At the HSE06 on r²SCAN geometries level, a Ga atom (with a share of the trapped electrons; neighbours O at 1.89, 1.90 and 2.03 Å; nearest metal In at 2.71 Å; 2.91 Å from the defect) at an O vacancy holding one H (charge -1; as H on metal; the missing O was bonded to 2 Ga and 1 Zn; nearest metals Zn at 1.7 Å, Ga at 1.7 Å, Ga at 2.9 Å, Ga at 3.5 Å and In at 3.8 Å) in reduced-density amorphous InGaZnO4 (ρ = 4.75 g cm⁻³) (remark: such values missed their lab check; a learned potential made the glass; metals trap two of the electrons, and in HSE06 such forms are almost never as stable as charge +1; the sign means little, as η is near 1) shows a C_Q (e²qQ/h) of ⁷¹Ga of 18.6 MHz and an asymmetry parameter of the nuclear quadrupole interaction of 0.95.